With DFT-PBE, we obtain for the (11-20) surface plane of MoGeC2 [P3m1, trigonal] (4.8 Å film) a N(E) within ~0.2 eV of EF of 0.323 states/eV per atom.